Calculated properties

* CuGeAsS (Pmn2_1, no. 31): HSE06 hybrid DFT volume 20.4 Å³ per atom
* BaSi2-type SrGe2: HSE06 hybrid DFT calculated least direct gap 1.04 eV
* Hf11Ga10 (I4/mmm): r2SCAN meta-GGA width of the hyperbolic range of photon energy 0.00 eV, chroma C* 6, lightness L* 78, redness a* -1, yellowness b* 6, least plasma energy over polarisations 1.24 eV
* Si2Se (Cmcm): DD-r2SCANH with spin-orbit coupling calculated band gap 0.72 eV
* La2Sn2O7 (Fd-3m): HSE06, with r2SCAN's spin-orbit correction calculated band gap in the photodiode 4.39 eV
* Ba2ZnSi2O7 (C2/c, no. 15): Meep, on r2SCAN with the gap of HSE06 efficiency of a flat lens's zone at 532 nm 13.5 %
* K2Ti4O9 (C2/m, no. 12): Boltzmann equation in r2SCAN share of the lattice thermal conductivity that is tunnelling between modes at 300 K by the Boltzmann equation in r2SCAN 24.34 %, ratio of the best direction's lattice thermal conductivity to the worst's at 300 K by the Boltzmann equation in r2SCAN 3.69, lattice thermal conductivity in its worst direction at 300 K by the Boltzmann equation in r2SCAN 1.14 W/(m K), mean width of the phonons, as a share of their frequency, at 300 K by the Boltzmann equation in r2SCAN 2.84 %, mean lattice thermal conductivity in r2SCAN at 300 K 2.53 W/(m K)
* CsCl-type NiGa, spin-orbit: if heavy: r2SCAN with the coupling to phonons Sommerfeld coefficient γ in r2SCAN, with any correction for spin-orbit coupling 2.80 mJ/(mol K²)
* Dy6IrSe5 (C2/m, no. 12): r2SCAN meta-GGA formation energy -1.90 eV per atom
* Y2GeAs (Cmcm, no. 63): r2SCAN+rVV10, from the optical spectrum plasma energy of the free electrons 2.80 eV
* BaSn3O4 (R3m, no. 160): r2SCAN meta-GGA formation energy -1.70 eV per atom
* B3 BeS: r2SCAN meta-GGA net magnetic moment 0.00 μB per atom
* YScSi (I4/mmm, no. 139): Meep, on r2SCAN wire-grid extinction ratio at 248 nm 30.7 dB, wire-grid transmittance at 248 nm 44 %
* Sn2TeS (P2_1/m, no. 11), (20-1) slab: r2SCAN meta-GGA surface energy 0.18 J/m²
* TlPt2S3 (P-3m1, no. 164): r2SCAN meta-GGA shear modulus 21 GPa, Young's modulus 52 GPa
* YTa7O19 (P-6c2): HSE06 hybrid DFT formation energy -3.04 eV per atom
* Ca2LaRuO6 (P2_1, no. 4): r2SCAN meta-GGA volume 13.2 Å³ per atom
* NaNiIO6 (P312, no. 149): r2SCAN's bands fitted to HSE06's (with spin-orbit coupling) band gap of the bands used, in HSE06 with spin-orbit coupling 3.19 eV
* Ag2CdZn3Ga2S8 (P1, no. 1): r2SCAN+rVV10 density 4.56 g/cm³, energy above competing phases 8 meV/atom, cohesive energy 3.48 eV/atom
* Fe2NiB (Pnma), (021) surface: r2SCAN meta-GGA work function 4.65 eV
* 10H-SiC (P3m1): r2SCAN meta-GGA lattice thermal conductivity in its best direction at 300 K by the Boltzmann equation in r2SCAN 386.12 W/(m K)
* Sr5Rh14B10 (Fmmm, no. 69): Meep, on r2SCAN wire grid's extinction ratio at 365 nm 24.1 dB, wire grid's transmittance at 365 nm 65 %
* DyTcFe (Imma), (001) surface: r2SCAN meta-GGA surface energy 1.85 J/m²
* Heusler MgNi2Sb: Eliashberg theory (on r2SCAN's linear response, with PBEsol's spin-orbit correction) Sommerfeld coefficient γ in r2SCAN, with any correction for spin-orbit coupling 5.96 mJ/(mol K²), superconducting temperature by anisotropic Eliashberg theory in r2SCAN, with any correction for spin-orbit coupling 2.0 K, electron-phonon coupling λ 0.58, superconducting temperature by isotropic Eliashberg theory 1.4 K, spread of the superconducting gap over the Fermi surface in r2SCAN, with any correction for spin-orbit coupling 106 %, London penetration depth without defects in r2SCAN, with any correction for spin-orbit coupling 44 nm